| crystal | symmetry | theory | G [GPa] | elastic modulus [GPa] |
|---|---|---|---|---|
| LiSr3RuO6 | R-3c | r²SCAN | 57 | 144 |
| orthorhombic CsSmCdS3 | Cmcm | r²SCAN | 17 | 42 |
| trigonal FeAlTeO6 | P-31c | r²SCAN+U | 108 | 274 |
| tetragonal LaEuAlO4 | I4mm | r²SCAN | 90 | 230 |
| cubic ordered In0.25Al0.75P | P-43m | r²SCAN+rVV10 | 46 | 116 |
| orthorhombic BaCdF4 | Cmc21 | r²SCAN+rVV10 | 22 | 56 |
| trigonal Ni2GaAl2 | P-3m1 | PBEsol | 88 | 220 |
| trigonal CuMn2O6 | P-31m | r²SCAN+U | 76 | 198 |
| C15 CaPt2 | - | r²SCAN | 65 | 171 |
| orthorhombic lithium chromium titanate (LiCrTiO4) | Imma | r²SCAN+U | 78 | 198 |
| MgZrN2 | R-3m | r²SCAN | 134 | 325 |
| Cu2Nb8O21 | C2/m | r²SCAN | 87 | 231 |
| LiBa3Ti5Ta3O21 | Cmc21 | LDA | 84 | 216 |
| cubic AcPtAl | P213 | r²SCAN | 26 | 70 |
| tetragonal ZrMo2N | P4/nmm | r²SCAN | 127 | 326 |
| orthorhombic ordered Rb0.25Na0.75Hg | Pmma | r²SCAN | 7 | 17 |
| cubic ScZr3 | Pm-3m | r²SCAN+rVV10 | 35 | 93 |
| monoclinic Ti3SnO8 | P2 | r²SCAN | 106 | 266 |
| lithiowodginite (LiTa3O8) | - | r²SCAN+rVV10 | 71 | 180 |
| orthorhombic VSO4 | Cmcm | r²SCAN+U | 48 | 121 |
| orthorhombic LaGaBiSb | C2221 | r²SCAN | 35 | 88 |
| monoclinic (CH8N5)(C4N5) | P21 | PBEsol | 3 | 8 |
| tetragonal LiBeP | P4/nmm | r²SCAN | 46 | 112 |
| scheelite-type samarium arsenate | - | r²SCAN | 70 | 183 |
| HgAsP | R3m | r²SCAN+rVV10 | 15 | 39 |
| orthorhombic YTlSn | Cmcm | r²SCAN+rVV10 | 27 | 70 |
| monoclinic Sn4SbSe7 | Cm | r²SCAN+rVV10 | 17 | 43 |
| calcite-type scandium borate | R-3c | r²SCAN | 86 | 222 |
| MnCoAl2 | P4/mmm | r²SCAN | 101 | 235 |
| hexagonal Bi3OTe3 | P63/m | r²SCAN+rVV10 | 10 | 29 |
| Cd2GeTe4 | I-4 | r²SCAN+rVV10 | 16 | 41 |
| AlW3O8 | P-1 | r²SCAN+U | 105 | 273 |